DFT results

Task: estimate the scalar-relativistic r2SCAN result for an isolated pair of neutral He and Zn atoms (lowest electronic state found, relative to the separate atoms) (remark: not checked against measurements).
Answer: pair potential V(r) at r = 1.2 Å 5.700 eV, pair potential V(r) at r = 1.3 Å 4.067 eV, pair potential V(r) at r = 1.4 Å 2.987 eV, pair potential V(r) at r = 1.5 Å 2.244 eV, pair potential V(r) at r = 1.6 Å 1.713 eV and pair potential V(r) at r = 1.8 Å 1.027 eV

Task: estimate the r2SCAN result for the Σ41 (540)[001] symmetric tilt grain boundary in bcc W (remark: this method missed its lab check).
Answer: grain boundary energy 1.947 J m⁻² and excess volume divided by interface area, δV 0.15 angstrom

Task: estimate the HSE06 result for Sn at the Zn position (Sn_Zn) in sphalerite zinc selenide (in the q = +2 charge state).
Answer: Sn self-force constant (same in all directions) 12.2 eV/Å²

Q: What does RPBE ΔSCF on r2SCAN+rVV10 geometries give for a Cl atom (bonded to 3 Ir of the surface) of reacted ClF3 (split into Cl (on Ir) and 3 × F (on Ir)) on adsorbate-free Ir (111) facet (adsorbate coverage of 0.98 per nm²) (remark: its lab check passed, but had no case like this; other products may be lower)?
A: The E_B(Cl 2p3/2) (E_F = 0, calibrated to one experimental line) is 198.84 eV.

Task: estimate the HSE06 on r2SCAN+rVV10 geometries result for a freestanding anatase (I41/amd) TiO2 (112) slab with 6 cation layers (biaxial strain ε = +2%, bare surfaces) (remark: not checked against measurements).
Answer: surface formation energy (mean of both faces, relative to the equally strained crystal) 0.80 J m⁻² and absolute electrostatic potential energy difference between the vacuum regions on either side of the slab 0.00 eV

Q: What does DD-PBE0 give for interstitial F in a non-crystalline In-Ga-Zn mixed oxide (In:Ga:Zn = 3:2:1 by moles of metal) (fluoride site in the -1 state, F–cation distances 2.07 Å (In) and 2.11 Å (Zn), E_F at the CB edge, ref. ½F2) (remark: a learned potential made the glass; not checked against measurements; one site in one model)?
A: The charged-state formation energy (q = -1) is -3.39 eV.

Q: What does r2SCAN+rVV10 give for the band of the umbrella of CH3 bonded to Si (3 modes per cell) at the reacting site after the step Si-H* + SiMe3(NMe2) → Si-SiMe3* + HNMe2 on H/Si(110) at 1 ML coverage (one H atop each surface Si) (cell covering 1.3 square nanometres) (remark: the product may have lower forms)?
A: The intensity-weighted band center in the harmonic approximation is 1258 1/cm and the harmonic frequency with H replaced by D is 991 1/cm.

Task: estimate the ωB97M-V/SMD//B3LYP-D4 result for the aqueous cleavage of the Si-O bond of Si(OH)2(O⁻)-OSiH3 (a cluster model of SiO2 in an alkali) by HF2⁻ (3 extra explicit H2O, [etchant] = 1 M, associative pathway) (remark: this method missed its lab check; continuum solvation is poor at so high a charge).
Answer: maximum Gibbs energy rise from the reactants or any minimum to a later transition state at 25 °C 56.5 kJ/mol, log₁₀(k_TST/s⁻¹) per bond (25 °C, [etchant] = 1 M) 2.9 and log_10 of the per-bond second-order Eyring rate constant (M⁻¹ s⁻¹) at 25 °C in the dilute limit 8.5

Q: What does r2SCAN give for tantalum (Im-3m) (stretched along [100] with all other stress components relaxed to a constant 8 GPa hydrostatic pressure, stress and strain in excess of their hydrostatic values)?
A: The shortest interatomic distance d(Ta–Ta) at the highest stress for pairs that were neighbours before straining is 2.89 angstrom and the largest separation of initially neighboring tantalum atoms at the highest stress reached is 3.80 angstrom.

Task: estimate the DD-r2SCAN result for the Mg-vacancy pair (Mg_Zn–V_O) in IGZO (P2/m) (ordered-cation model, O site with local environment In×3, Zn×1, mean 2.12 Å, N↑ − N↓ equivalent to 0 μB at q = +2 and 1 μB at q = +1) (remark: one charge is never the lowest (negative U); the pair isn't bound at some charges).
Answer: generalized coordinate change ΔQ, charge states +2/+1 4.24 amu^½ Å and ΔR_max between charge states +2 and +1 0.25 angstrom

Task: estimate the LAK on r2SCAN geometries result for an O atom (bonded to 4 In; 3.62 Å from the defect) at interstitial H (charge -1; as a hydroxyl; nearest metals Ga at 2.4 Å, In at 2.6 Å, In at 2.7 Å, In at 2.8 Å and In at 3.2 Å) in amorphous InGaZnO_x (In/Ga/Zn molar ratio 4/1/1) (remark: such values missed their lab check; a learned potential made the glass; metals trap two of the electrons, and in HSE06 such forms are almost never as stable as charge +1; includes a lasting rearrangement of the glass).
Answer: ¹⁷O QCC (C_Q) -2.10 MHz

Task: estimate the harmonic transition-state theory on optB88-vdW//rev-vdW-DF2 result for the reaction CO* → C* + O* on Al/Ir-terminated IrAl(110) (remark: the same calculation in rev-vdW-DF2 missed its lab check on barriers).
Answer: lg(k_fwd/s⁻¹) at 200 °C -17.2, lg(k_fwd/s⁻¹) at 300 °C -12.1, lg(k_fwd/s⁻¹) at 400 °C -8.5, 300 °C reverse rate constant per site at unit coverages, log10(k/s⁻¹) 0.9 and log10 of the reaction probability per gas-surface collision at 300 °C -10.0

Q: What does transition-state theory on rev-vdW-DF2//r2SCAN+rVV10 give for the reaction N-H* + SiMe2(NMe2)2 → N-SiMe2(NMe2)* + HNMe2 (SiMe2(NMe2)2 = bis(dimethylamino)dimethylsilane) on amorphous Si3N4 surface with 4.3 NH2 nm⁻² and 4.3 NH nm⁻² (at a gas pressure of 10 Pa, in a 1.16 nm² simulation cell) (remark: this method missed its lab check on sticking probabilities; its edge-sharing tetrahedra may be unusually reactive; one patch of a glass that a learned potential made; the slab has a lower form)?
A: The Arrhenius parameter E_a for the rate constant from the adsorbed state at 250 °C is 1.38 eV, the log10(k/s⁻¹) from the adsorbed state at 250 °C is -1.9, the log10 of the rate constant of the reverse reaction in s⁻¹ at 250 °C is -3.7 and the log10 γ (γ = reaction probability per collision) at 250 °C is -14.9.

Task: estimate the transition-state theory on ωB97M-V//r2SCAN+rVV10 result for trimethylindium adsorbed on a full inhibitor layer of (dimethylamino)trimethylsilane (bound by SiMe3(NMe2) + H* → SiC3H9* + C2H7N; 2.8 per nm²), less one molecule per cell, on amorphous SiO2 surface with an OH density of 4.1 nm⁻² (at a gas pressure of 10 Pa, in a 1.45 nm² simulation cell) (remark: not checked against measurements; one patch of a glass that a learned potential made; the slab has a lower form; with estimated vibrations).
Answer: log10(θ) at adsorption-desorption equilibrium for the intact molecule, 250 °C, reactions ignored -8.0

Q: What does LAK on r2SCAN geometries give for an O atom (neighbours Zn at 1.96 Å (which has 4 O), Zn at 2.08 Å (4 O), In at 2.12 Å (6 O), In at 2.37 Å (5 O); 2.51 Å from the defect) at interstitial H (charge -1; as H on metal; nearest metals Zn at 1.7 Å, In at 1.9 Å, Zn at 2.6 Å, Zn at 2.8 Å and Zn at 3.2 Å) in amorphous In-Zn oxide (In:Zn = 1:3) (remark: such values missed their lab check; a learned potential made the glass; usually not the lowest form at this charge)?
A: The ¹⁷O QCC (C_Q) is 2.60 MHz and the asymmetry parameter η of the electric field gradient tensor is 0.67.

Q: What does r2SCAN+rVV10 give for AlMe3 adsorbed on TiN(111), with a full layer of O in the places of the next N (coverage 1.08 per nm², reacted: split into AlC2H6 (on O) and CH3 (on Ti), 1 Al-C bond opened) (remark: not checked against measurements; an idealized termination; counts from the monomer, though the vapour can be largely dimers; other products may be lower)?
A: The reactive adsorption energy relative to the gas-phase molecule (negative = exothermic) is -1.63 eV.

Q: What does scalar-relativistic CCSD(T) give for an isolated pair of neutral Te and W atoms (lowest electronic state found, head-on collision, by centre-of-mass energy) (remark: not checked against measurements; lacks spin-orbit coupling, which matters here; less sure, as one determinant describes the pair poorly)?
A: The minimum interatomic separation R_min in a collision at 1 eV is 1.959 angstrom and the minimum interatomic separation R_min in a collision at 3 eV is 1.892 angstrom.

Task: estimate the PBEsol (partly with r2SCAN force constants) + T-matrix and Boltzmann transport result for Pt at the Si position (Pt_Si) in 4H-silicon carbide (P6_3mc) (4H structure, defects on Si(h) at 1 × 10²⁰ cm⁻³, charge -1, 3 unpaired spins, phonon scattering by carriers excluded, 300 K, BTE-RTA) (remark: the same calculation in r2SCAN missed its lab check on dopants that give free carriers; the defect's scattering is probably a little low; leaves out scattering by the defect's spin or reorientation; from a small supercell, whose images affect the defect strongly).
Answer: vibrational frequency below which modes carry 50% of the phonon heat flux 5.7 THz and phonon mean free path (MFP) at which cumulative κ reaches 50% of the total 110 nm

Q: What does PBEsol give for the band of the bend of SiH bonded to two Ge and Si (2 modes per cell) at the reacting site before the step Si-H* + MoO2Cl2 → Si-MoO2Cl* + HCl on Si0.5Ge0.5(100)-(2×1), with one H on each dimer atom (1.2 nm² cell) (remark: not checked against measurements; one random arrangement of the alloy)?
A: The surface-normal component of the infrared intensity per cell is 0.1 km/mol.

Task: estimate the HSE06 result for a Ge dangling bond (backed by two Si and one Ge) near the interface of SiO2 on relaxed Si0.5Ge0.5(001) (0.5 Å into the Si0.5Ge0.5 from interface 2) (remark: one site in one model; this method failed its lab check on Si and SiC).
Answer: position of the vertical 0 → -1 level above the top of the valence band of Si0.5Ge0.5 0.70 eV, relaxation energy after the vertical transition from charge 0 to -1 0.55 eV and offset ΔQ of the potential energy minima in the configuration coordinate diagram, 0/-1 4.7 amu^½ Å

Q: What does r2SCAN give for vacancy-assisted Ag migration in nickel monoaluminide (Pm-3m) (on the Ni sublattice, in a pair with one Ni vacancy) (remark: not checked against measurements; an upper bound; activation energies built on it missed their lab check)?
A: The E_m (3D) is 2.78 eV and the maximum saddle-point energy of the dopant-moving jumps, with the lowest dopant–vacancy pair as zero is 2.10 eV.

Q: What does PBE0-D3(BJ) on r2SCAN+rVV10 geometries give for the reaction Zr-O + H2O → Zr-OH + H-O of one molecule with one Zr-O bond in non-crystalline ZrO2 (3 typical bonds, averaged) (remark: the same calculation in r2SCAN+rVV10 missed its lab check on reaction energies; a learned potential made the glass; the search is unsure in glasses with a metal; at some sites the attacked bond doesn't fully break)?
A: The reaction energy ΔE referenced to the isolated molecule and the bare glass, negative if favorable is 0.21 eV.

Task: estimate the HSE06 on r2SCAN geometries result for a Zn atom (bonded to 4 O; 3.67 Å from the defect) at interstitial H (charge -1; as H on metal; nearest metals In at 1.8 Å, In at 2.1 Å, Ga at 3.3 Å, Zn at 3.4 Å and In at 3.6 Å) in amorphous InGaZnO_x (In/Ga/Zn molar ratio 2/2/1) (remark: such values missed their lab check; a learned potential made the glass; usually not the lowest form at this charge).
Answer: nuclear quadrupole coupling constant C_Q of ⁶⁷Zn 25.8 MHz

Q: What does harmonic transition-state theory on RPBE//rev-vdW-DF2 give for the reaction C2H6* → C2H5* + H* on Ru(10-15) (remark: the reactant is unbound in this method, so this means little)?
A: The lg(k_fwd/s⁻¹) at 200 °C is 6.6, the lg(k_fwd/s⁻¹) at 300 °C is 7.6 and the lg(k_fwd/s⁻¹) at 400 °C is 8.3.

Q: What does r2SCAN give for a single Pd self-diffusion hop by the vacancy mechanism in palladium monosilicide (Pnma) (d = 2.88 Å, Δ(x, y, z) = (-0.5, 0, 0.12) in fractional coordinates) (remark: not checked against measurements)?
A: The migration barrier is 2.28 eV.

Task: estimate the HSE06 result for V_O near the a-HfO2/a-InGa3Zn2O8 interface (within a-HfO2, 1.0 Å beyond interface 1, first shell of 3 Hf) (remark: one site in one model; this method missed its lab check).
Answer: isotropic 177Hf hyperfine parameter at the most spin-polarized atom in charge state +1 298.8 MHz

Q: What does HSE06 ΔSCF on r2SCAN+rVV10 geometries give for a Si atom (bonded to 4 Cl, and to O of the surface) of intact adsorbed SiCl4 on OH-terminated amorphous Al2O3 (7.2 OH nm⁻²) (adsorbate coverage of 0.90 per nm²) (remark: its lab check passed, but had no case like this; one small patch, and a learned potential made the glass; the surface is metastable, as it has a lower form; a bond of the surface opens)?
A: The BE(Si 2p3/2) relative to E_vac of the surface prior to adsorption (single-line experimental calibration) is 108.75 eV.

Task: estimate the r2SCAN+rVV10 result for the 90° H-T (head-to-tail) DW with wall plane (011) in Hf0.5Zr0.5O2 (Pca2_1, No. 29) (a twin that exchanges b and c, by the operation (-a,c,b), cations ordered in planes that alternate along a) (remark: not checked against measurements).
Answer: calculated electronic band gap (of a single domain, on the supercell's k-mesh) 4.59 eV, calculated electronic band gap (with the walls, on the supercell's k-mesh) 4.19 eV, ΔE_v (relative to single domain) 0.09 eV, conduction band minimum relative to that of a single domain -0.31 eV and size of the potential step across the wall 0.35 eV

Task: estimate the PBE0-D3(BJ) result for gaseous SiF3I.
Answer: total dipole moment 1.23 D, orbital energy of the HOMO -8.63 eV, calculated HOMO-LUMO energy gap 7.66 eV, zero-point vibrational correction 27.1 kJ/mol, standard molar entropy S°_m(298 K) 329 J/(mol K) and strongest IR band position (harmonic) 990 1/cm

Q: What does r2SCAN+rVV10 give for P21/c ZrO2 co-doped with 12.5% Gd and 6.25% Ge on the cation sublattice, charge-compensated by vacancies on 3.12% of O sites (σ = 0, single SQS configuration, Zr26Gd4Ge2O62) (remark: not checked against measurements)?
A: The VRH bulk modulus is 182 GPa and the shear modulus (Voigt–Reuss–Hill average) is 77 GPa.

Q: What does rev-vdW-DF2 give for subsurface interstitial Cl under the Al/Sc-terminated Al3Sc(111) surface (1.1 Cl atoms/nm², most stable site 2.15 to 4.3 Å deep) (remark: a host atom moved far off its site)?
A: The vibrational wavenumber of Cl in the frozen host (lowest of its three modes) is 181 1/cm, the middle of the three vibrational frequencies of Cl (host atoms fixed) is 213 1/cm and the ν_max(Cl) (highest of 3 modes, fixed host) is 263 1/cm.

Q: What does ωB97X-D3(BJ) give for gaseous GaCl2(OH) (name: dichloro(hydroxo)gallium)?
A: The Hirshfeld partial charge on gallium is 0.58 e, the min. signed Hirshfeld charge on one Cl atom is -0.20 e, the Hirshfeld charge of the most positive chlorine atom is -0.18 e and the Hirshfeld charge on the OH ligand is -0.21 e.